Simulation summary

| crystal | case | functional | remark | thermodynamically stable charge state with E_F at the valence band maximum of amorphous InGaZnO₄ [e] | stable charge q with the Fermi energy at the amorphous InGaZnO₄ conduction-band edge [e] |
|---|---|---|---|---|---|
| interstitial O near the a-SiO₂/a-InGaZnO₄ interface | 1.8 Å into the amorphous InGaZnO4 from interface 1, bonded to 1 In + 1 Si + 1 Zn at charge +2, bonded to 1 In + 1 Si + 1 Zn at charge -2 | r²SCAN | one site in one model; shallow levels aren't counted; includes a wider rearrangement of the stack; the defect moves or rebonds away from this site; its depth differs with its charge | 1 | -2 |